- germanium ditelluride (GeTe2) (space group I-42d, no. 122), (110) face, film 8.2 angstroms in thickness: DFT-HSE06 ionization energy 4.58 eV
- Ca2AgAuAs2 (space group P-6m2, no. 187), (11-20) face, film 6.6 angstroms in thickness: MS0 ionization energy 4.40 eV
- SrFeO2Cl (space group C2/m), (110) surface, 10.8 Å film: DFT-PBEsol (remark: not the ground state) ionization energy 3.95 eV
- LaBiO2Se (space group P21/m, no. 11), (010) face, film 8.1 angstroms in thickness: DFT-PBEsol ionization energy 4.35 eV
- Ga2BAs3 (space group I-4m2), (100) surface, 3.8 Å film: DFT-PBEsol ionization energy 4.80 eV
- Zn5S2SeTe2 (space group Cm, no. 8), (010) face, film 6.0 angstroms in thickness: DFT-HSE06 ionization energy 6.17 eV
- silver antimony disulfide (AgSbS2) (space group Pnma, no. 62), (100) face, film 12.3 angstroms in thickness: DFT-PBEsol ionization energy 5.55 eV
- SrPb2Te3 (space group P-3m1, no. 164), (11-20) face, film 11.5 angstroms in thickness: r²SCAN+rVV10 ionization energy 4.56 eV
- GaAl4AsSb4 (space group Imm2, no. 44), (100) face, film 8.6 angstroms in thickness: DFT-r2SCAN ionization energy 5.16 eV
- KIrS2, thin film exposing the (11-20) face, ~11 Å thick, indexed on the ordered crystal's axes: DFT-r2SCAN ionization energy 3.46 eV
- Cs3H2F (space group I4/mmm, no. 139), (100) face, film 4.3 angstroms in thickness: DFT-PBEsol ionization energy 3.04 eV
- Pb2PdCl6 (space group P21/c, no. 14), (001) face, film 16.1 angstroms in thickness: HISS+SOC ionization energy 7.68 eV
- Ba4CaTe5, thin film exposing the (11-20) face, parent-cubic {110} orientation, thickness of about 10 Å, with replacement of the outermost barium by strontium: HISS ionization energy 5.01 eV
- Cs3AuGe4 (space group Pmmn, no. 59), (100) face, film 7.1 angstroms in thickness: DFT-r2SCAN ionization energy 2.36 eV
- CsVI3 (space group P63/mmc, no. 194), (10-10) face, film 13.8 angstroms in thickness: DFT-PBEsol (remark: not the ground state) ionization energy 2.96 eV
- LiVSe2 (space group R3m, no. 160), (11-20) face, film 6.7 angstroms in thickness: DFT-HSE06 ionization energy 5.57 eV
- Bi2S2Se, 2D sheet: HISS ionization energy 7.20 eV
- dicalcium manganate (Ca2MnO4) (space group Pbam, no. 55), (010) face, film 13.9 angstroms in thickness: DFT-r2SCAN ionization energy 4.53 eV
- Pt3Se4Te2, Bi_{Pt} (next to 3 Se and 3 Te) in a sheet, on 1 of 9 sublattice sites: DFT-r2SCAN (remark: doubtful) ionization energy 4.97 eV
- MnCoO4 (space group Imma, no. 74), (110) face, film 4.0 angstroms in thickness: DFT-r2SCAN (remark: doubtful) ionization energy 5.90 eV
- scandium sesquitelluride (Sc2Te3) (space group Fddd, no. 70), (100) face, film 4.1 angstroms in thickness: DFT-HSE06 ionization energy 5.53 eV
- Ba2CaS3 (space group Immm), (100) surface, 4.3 Å film: TASK ionization energy 4.14 eV
- Ge6SiC (space group Cm, no. 8), (010) face, film 7.5 angstroms in thickness: optB88-vdW ionization energy 4.40 eV
- CaO3 (space group Aea2, no. 41), (010) face, film 9.1 angstroms in thickness: optB88-vdW ionization energy 4.71 eV
- AgCd2GaSe4 (space group I-42m), (100) surface, 9.0 Å film: HISS ionization energy 6.74 eV
- Ga4TeSeS2 (space group Pm, no. 6), 2D sheet, 2 monolayers: HISS (remark: doubtful) ionization energy 5.84 eV
- HCdOF, thin film exposing the (010) face, ≈11-Å-thick layer with the outermost F substituted by Br, indices in the ordered crystal's lattice basis: mTASK ionization energy 6.84 eV
- ZnVO3 (space group Pnma, no. 62), (100) face, film 5.1 angstroms in thickness: DFT-r2SCAN ionization energy 4.77 eV
- LiCaGaF6 (space group P312), (11-20) surface, 10.2 Å film: PBEsol+D3(BJ) ionization energy 8.52 eV
- Ag2HgGeTe4 (space group I-42m, no. 121), (100) face, film 12.7 angstroms in thickness: DFT-HSE06 ionization energy 5.91 eV
- FrNbF6 (space group R-3, no. 148), (11-20) face, film 8.1 angstroms in thickness: DFT-PBEsol ionization energy 9.49 eV
- Li2MnTeO6 (space group C2, no. 5), (100) face, film 7.1 angstroms in thickness: DFT-PBEsol ionization energy 6.07 eV